TaMo₃S₈ (space group P6̄m2), +4.5% [0001] uniaxial strain by PBE+D3(BJ) → calculated band gap 0.00 eV
CoNi₂Fe₃ (space group P3m1) by r²SCAN → calculated band gap 0.00 eV